Simulation summary

Sn2Zn2Au2Sc3 (space group Cm, monoclinic) by r2SCAN+SOC => density of states within about 0.2 eV of the Fermi level 0.501 states/eV per atom